Calculated properties

hybrid DFT (HSE06) gives a (0001)-oriented surface of CsAu3Se2 in P-3m1 (a half-occupied layer of Cs termination above Se, from the bulk band edges) a valence band maximum below the vacuum level of 4.32 eV.
hybrid DFT (HSE06) predicts that a (1-10)-oriented surface of Sr16Cu8O23 in P-1 (Sr8O8 termination above Cu8O7, from the bulk band edges) has a valence band maximum below the vacuum level of 3.14 eV.